Computed values

- WVGeSi3 (P4mm), (110) surface plane, thickness t = 11.3 Å: HSE density of states N(E) averaged over approximately EF ± 0.2 eV 0.416 states/eV per atom
- IrTi2Ge2 (P4/mnc), (100) surface plane, thickness t = 12.8 Å: r²SCAN+SOC density of states N(E) averaged over approximately EF ± 0.2 eV 0.577 states/eV per atom
- RhCo5Ni2 (Pmmn), (100) surface, 6.0 Å film: r²SCAN density of states N(E) averaged over approximately EF ± 0.2 eV 0.657 states/eV per atom, spin polarization around the Fermi energy -65.00 %, largest on-site spin moment 2.044 μ_B
- Mg2Sc2Ir4B (I4/mmm), (101) surface, 9.4 Å film: optB88-vdW density of states N(E) averaged over approximately EF ± 0.2 eV 0.388 states/eV per atom
- Mo2Pd3 (I4/mmm), (001) surface, 9.9 Å film: GGA-PBEsol density of states N(E) averaged over approximately EF ± 0.2 eV 0.867 states/eV per atom
- W2TaS3Se3 (Cm), sheet, 2-layer: HSE06+D3(BJ) density of states N(E) averaged over approximately EF ± 0.2 eV 0.241 states/eV per atom
- Sn2CuAu (R-3), (11-20) surface plane, thickness t = 3.7 Å: r²SCAN density of states N(E) averaged over approximately EF ± 0.2 eV 0.571 states/eV per atom
- AuBa2 (I4/mcm), (100) surface plane, thickness t = 15.7 Å: GGA-PBEsol density of states N(E) averaged over approximately EF ± 0.2 eV 0.969 states/eV per atom
- HgSb2, (110) film, about 10 Å thick, with Bi for the outermost Sb: r²SCAN density of states N(E) averaged over approximately EF ± 0.2 eV 0.492 states/eV per atom
- Mg3Ir2Ag, (110) film, about 11 Å thick (on the ordered crystal's own axes): BEEF-vdW density of states N(E) averaged over approximately EF ± 0.2 eV 0.429 states/eV per atom
- Sc2NO (C2/c), (001) surface plane, thickness t = 8.9 Å: HSE density of states N(E) averaged over approximately EF ± 0.2 eV 0.268 states/eV per atom
- Zr3Nb2N5 (C2/m): BEEF-vdW density of states N(E) averaged over approximately EF ± 0.2 eV 0.329 states/eV per atom